Simulation summary

oxygen interstitial close to the amorphous HfO2/amorphous In3GaZn2O8 interface, 1.8 Å into the amorphous In3GaZn2O8 from interface 1, bonded to 1 Hf + 1 In + 1 O at charge +2, bonded to 2 Hf + 1 Zn at charge -2, Fermi level at the VBM of amorphous In3GaZn2O8, against O2 molecules; r2SCAN (remark: one site in one model; not checked against measurements); defect formation energy in charge state 0 0.67 eV
F on O's site in amorphous In-Ga-Zn oxide (In:Ga:Zn = 2:3:1), at an O site originally bonded to Ga at 1.86 Å, Ga at 2.06 Å, In at 2.20 Å, In at 2.23 Å, Fermi level at the conduction band minimum, against ½F2 and ½O2; HSE06 (remark: a learned potential made the glass; not checked against measurements; one site in one model; includes a lasting rearrangement of the glass); formation energy in charge state -1 0.92 eV